crystal; functional; remark; theoretical energy gap of the insulator [eV]
Zr0.1Si0.9O2/GaN gate stack; dielectric-dependent PBE0; a learned potential made the glass; 9.391